Calculated properties

According to DFT (PBEsol), the (001) facet of NaTl (sodium thallide) [#227] (thickness t = 7.5 Å) has a mean nearest-neighbour distance of 3.264 Å, a z_max − z_min of the slab's atomic positions of 6.369 Å and a shortest interatomic distance of 3.199 Å.
At the DFT (PBEsol) level, the (110) surface of Ta2VC3 [I4/mmm] (8.7 Å film) shows a mean nearest-neighbour distance of 2.065 Å, a z_max − z_min of the slab's atomic positions of 6.649 Å and a shortest interatomic distance of 1.940 Å.